PdGe4 [P4/nbm, No. 125] / r2SCAN+rVV10 / reflectance (450 nm): 70 % / reflectance (550 nm): 68 % / reflectance (633 nm): 68 % / reflectance (650 nm): 69 %
KUS2 [R-3m, No. 166] / r2SCAN+rVV10 / reflectance (450 nm): 13 % / reflectance (550 nm): 9 % / reflectance (633 nm): 10 % / reflectance (650 nm): 12 %
Rh2IrZn5 [I4/mmm, No. 139] / r²SCAN / reflectance (450 nm): 54 % / reflectance (550 nm): 59 % / reflectance (633 nm): 58 % / reflectance (650 nm): 58 %
Y2InSe [Cmcm] / r2SCAN+rVV10 / reflectance (450 nm): 31 % / reflectance (550 nm): 39 % / reflectance (633 nm): 43 % / reflectance (650 nm): 43 %
La4SbTe3 [I4/mmm, No. 139] / r2SCAN+rVV10 / reflectance (450 nm): 25 % / reflectance (550 nm): 21 % / reflectance (633 nm): 22 % / reflectance (650 nm): 21 %
TaVRh [Amm2, No. 38] / r²SCAN / reflectance (450 nm): 59 % / reflectance (550 nm): 60 % / reflectance (633 nm): 60 % / reflectance (650 nm): 61 %
Pt14AgSb [Cmmm] / r²SCAN / reflectance (450 nm): 64 % / reflectance (550 nm): 71 % / reflectance (633 nm): 75 % / reflectance (650 nm): 76 %
La2Pd5Ag [I4/mmm, No. 139] / r²SCAN / reflectance (450 nm): 48 % / reflectance (550 nm): 52 % / reflectance (633 nm): 50 % / reflectance (650 nm): 49 %
RhPd2AuIn4 [R-3m, No. 166] / r²SCAN / reflectance (450 nm): 47 % / reflectance (550 nm): 49 % / reflectance (633 nm): 57 % / reflectance (650 nm): 59 %
Sr2Au4In3Al [P-4m2, No. 115] / r²SCAN / reflectance (450 nm): 63 % / reflectance (550 nm): 71 % / reflectance (633 nm): 69 % / reflectance (650 nm): 68 %
ScZrPd4Ga2 [P-6m2, No. 187] / r²SCAN / reflectance (450 nm): 49 % / reflectance (550 nm): 40 % / reflectance (633 nm): 35 % / reflectance (650 nm): 38 %
Ca3ZnGa3 [C2/m, No. 12] / r²SCAN / reflectance (450 nm): 46 % / reflectance (550 nm): 57 % / reflectance (633 nm): 58 % / reflectance (650 nm): 58 %
gallium (Ga) [P-1, No. 2] / r²SCAN / reflectance (450 nm): 87 % / reflectance (550 nm): 85 % / reflectance (633 nm): 83 % / reflectance (650 nm): 82 %
Ni4ZnGa3 [P4/mmm, No. 123] / r²SCAN / reflectance (450 nm): 41 % / reflectance (550 nm): 40 % / reflectance (633 nm): 47 % / reflectance (650 nm): 49 %
Li5Ca7Sn11 [Cmcm, No. 63] / r²SCAN / reflectance (450 nm): 46 % / reflectance (550 nm): 47 % / reflectance (633 nm): 44 % / reflectance (650 nm): 44 %
Nb3AlC [Cmcm, No. 63] / r²SCAN / reflectance (450 nm): 51 % / reflectance (550 nm): 51 % / reflectance (633 nm): 53 % / reflectance (650 nm): 53 %
Pt2Zn3Sn2 [P6_3/mmc, No. 194] / r²SCAN / reflectance (450 nm): 55 % / reflectance (550 nm): 54 % / reflectance (633 nm): 57 % / reflectance (650 nm): 58 %
YAg8Ga4 [I4/mmm] / r²SCAN / reflectance (450 nm): 61 % / reflectance (550 nm): 68 % / reflectance (633 nm): 71 % / reflectance (650 nm): 71 %
NbNi12Ge3 [P4/mmm, No. 123] / r²SCAN / reflectance (450 nm): 58 % / reflectance (550 nm): 61 % / reflectance (633 nm): 68 % / reflectance (650 nm): 68 %
YZrAs2 [R-3m, No. 166] / r²SCAN / reflectance (450 nm): 38 % / reflectance (550 nm): 35 % / reflectance (633 nm): 33 % / reflectance (650 nm): 33 %
Sr2RhPd3Sn4 [P-4m2, No. 115] / r²SCAN / reflectance (450 nm): 47 % / reflectance (550 nm): 60 % / reflectance (633 nm): 67 % / reflectance (650 nm): 68 %
Y2RhPt3Ga4 [P-4m2] / r²SCAN / reflectance (450 nm): 49 % / reflectance (550 nm): 53 % / reflectance (633 nm): 55 % / reflectance (650 nm): 55 %
CaPd2Si3 [C2/m, No. 12] / r²SCAN / reflectance (450 nm): 48 % / reflectance (550 nm): 55 % / reflectance (633 nm): 58 % / reflectance (650 nm): 58 %
Sr2AgZn3Ge4 [P-4m2, No. 115] / r²SCAN / reflectance (450 nm): 50 % / reflectance (550 nm): 45 % / reflectance (633 nm): 47 % / reflectance (650 nm): 49 %
Ba2AgAu7 [P-4m2, No. 115] / r²SCAN / reflectance (450 nm): 37 % / reflectance (550 nm): 52 % / reflectance (633 nm): 53 % / reflectance (650 nm): 56 %
Mg3Pd2Au3 [Pmmm, No. 47] / r²SCAN / reflectance (450 nm): 54 % / reflectance (550 nm): 63 % / reflectance (633 nm): 66 % / reflectance (650 nm): 68 %
MoRu5 [Cm] / r²SCAN / reflectance (450 nm): 68 % / reflectance (550 nm): 68 % / reflectance (633 nm): 67 % / reflectance (650 nm): 67 %
La8P3Se5 [R-3m, No. 166] / r2SCAN+rVV10 / reflectance (450 nm): 25 % / reflectance (550 nm): 17 % / reflectance (633 nm): 8 % / reflectance (650 nm): 7 %
LaMg5 [P6/mmm, No. 191] / r²SCAN / reflectance (450 nm): 59 % / reflectance (550 nm): 67 % / reflectance (633 nm): 70 % / reflectance (650 nm): 71 %
HoTiSi [P4/nmm, No. 129] / r²SCAN / reflectance (450 nm): 53 % / reflectance (550 nm): 47 % / reflectance (633 nm): 48 % / reflectance (650 nm): 47 %
Y3ZnGa3Ge2 [P-62m, No. 189] / r²SCAN / reflectance (450 nm): 59 % / reflectance (550 nm): 55 % / reflectance (633 nm): 54 % / reflectance (650 nm): 54 %
La2Pd5Ge [I4mm, No. 107] / r²SCAN / reflectance (450 nm): 43 % / reflectance (550 nm): 51 % / reflectance (633 nm): 51 % / reflectance (650 nm): 52 %